DFT results

Crystal; Case; Theory; Remark; Result
Cu-site Zn at the symmetric tilt grain boundary with (101) boundary plane and [010] tilt axis in θ-CuAl2; on an Cu site in the boundary plane, one solute per 0.92 nm²; DFT (r2SCAN); "not checked against measurements; a lower structure of the clean boundary exists"; segregation energy from a substitutional site in bulk CuAl2 (negative if bound) -0.02 eV
Cu substituting for Al at the coincidence interface of Al-terminated θ-CuAl2(001) with TiN(001); one antisite atom per 0.72 nm², 1:4 coincidence of surface cells, 0° rotation, TiN strained by 0.3% and 0.3%; RPBE; "not checked against measurements; an idealized interface, with no sites tried inside the TiN; the antisite atom relaxes over 1 Å off that site"; segregation energy from a substitutional site in bulk CuAl2 (negative if bound) (most stable site) -0.34 eV
Al substituting for Cu at the coincidence interface of Al-terminated θ-CuAl2(001) with two sheets of graphene; one antisite atom every 1.08 nm², supercell of 3:20 surface cells, 15° in-plane rotation, 3.5% and -0.4% strain on the graphene side; r²SCAN+rVV10; "not checked against measurements; an idealized interface, with no sites tried inside the graphene"; segregation energy from a substitutional site in bulk CuAl2 (negative if bound) (most stable site) -0.07 eV
Cu substituting for Al at the metastable form of the coincidence interface of Al-terminated θ-CuAl2(001) with Ta-terminated WC-type TaN(0001); one antisite atom per 1.08 nm², 3:15 coincidence of surface cells, 15° rotation, TaN strained by 0.1% and -3.7%; DFT (PBEsol); "not checked against measurements; an idealized interface, with no sites tried inside the TaN; the clean interface may be only metastable"; segregation energy from a substitutional site in bulk CuAl2 (negative if bound) (most stable site) -0.21 eV
Mn substituting for Cu at the coincidence interface of Al-terminated θ-CuAl2(001) with O-terminated α-quartz SiO2(0001); Cu-site substitutional solute 2.3 Å off the interface plane, 1 solute per 1.08 nm², 3:5 surface-cell ratio, 15° in-plane rotation, SiO2 under 3.5% and -0.4% strain; DFT (r2SCAN); "not checked against measurements; an idealized interface, with no sites tried inside the SiO2; the partner has distorted"; segregation energy from a substitutional site in bulk CuAl2 (negative if bound) 0.21 eV